- bare tungsten(110), phenylphosphonic acid adsorbed, 1.13 nm² cell: r2SCAN+rVV10 shortest distance from the molecule's C to the surface's W 2.17 Å, shortest distance from the molecule's O to the surface's W 2.11 Å, elongation of the molecule's most stretched C-C bond on adsorption 7 %, net Bader charge of the adsorbed molecule -1.47 e